transition-state theory on ωB97M-V//r²SCAN+rVV10 predicts that the ligand transfer F* + TiCl4 → Cl* + TiFCl3, which hands Cl to the added Al atom (originally bonded to 5 F; already with 2 Cl in place of as many F) on α-AlF$_3$(01$\bar{1}$2) with an added AlF$_3$ monomer (1.92 nm² supercell) (remark: r2SCAN+rVV10 missed its lab check on barriers; a higher saddle may lie on the way; a lower path may exist; other bonds change too; the barrier may be largely the molecule's release from another site; the products lie above the transition state) has a log10 of the first-order rate constant in s⁻¹ for reaction of the adsorbed reactant at 150 °C of 3.4, a log10 of the first-order rate constant in s⁻¹ for reaction of the adsorbed reactant at 250 °C of 5.3 and a log10 of the first-order rate constant in s⁻¹ for reaction of the adsorbed reactant at 350 °C of 6.6.